First-principles data

Crystal, Symmetry, Theory, Net magnetic moment [μB/atom]
Mo5W4, No. 139, r2SCAN, 0.00
ScMg7Ca24O32, No. 69, r2SCAN0, 0.00
ThCCl, No. 12, r2SCAN+D4, 0.00
boron monoselenide, No. 166, HSE06+D3, 0.00
Ti6C, P-31m, r2SCAN, 0.00
TaBa2O4, No. 139, r2SCAN, 0.00
Al3FeTa2, No. 194, r2SCAN, 0.00
Rb2SeCl4, No. 139, r2SCAN, 0.00
MgCu2SiSeS3, No. 8, HSE06, 0.00
AlSiO3, No. 162, r2SCAN+rVV10, 0.00
Al2Ba3Si2, No. 71, r2SCAN+rVV10, 0.00
OsCa4N4, No. 2, r2SCAN, 0.00
TiHf2N2, No. 166, r2SCAN, 0.00
Ir2Ti6AgSr7O24, No. 1, HSE06, 0.07
SrCa2Mg, P4mm, r2SCAN, 0.00
Nb4Cu8Y3PbSr8O32, No. 71, r2SCAN, 0.00